CuInO2 (P4mm, #99), at 8 GPa | PBE (remark: doubtful) | ΔV/V: -12.27 %
CoAuCu2Sn4 (P3m1, #156), at 3 GPa | PBE | ΔV/V: -3.128 %
RuCoSi4 (R-3m, #166), at 5 GPa | PBEsol | ΔV/V: -2.499 %
GeSiCSn (P3m1, #156), at 2 GPa | rev-vdW-DF2 | ΔV/V: -2.822 %
Ta2Nb3N5 (R-3m), at 10 GPa | r²SCAN | ΔV/V: -2.837 %
Ti2AuCuSi4 (P-4m2, #115), at 5 GPa | PBEsol | ΔV/V: -3.196 %
BiO2 (P4_2/mnm, #136), at 4 GPa | r²SCAN | ΔV/V: -2.726 %
InGa5P3As3 (P3m1, #156), at 1.5 GPa | PBE | ΔV/V: -2.162 %
ordered Sc0.5Al0.5N (P3m1, #156), at 15 GPa | PBEsol | ΔV/V: -11.59 %
AlB5N4P2 (P3m1, #156), at 1 GPa | rev-vdW-DF2 | ΔV/V: -7.494 %
TaW3C2 (P63/mmc), at 8 GPa | PBEsol | ΔV/V: -2.465 %
ordered CdS0.5Se0.5 (P4/mmm, #123), at 4 GPa | LDA | ΔV/V: -4.161 %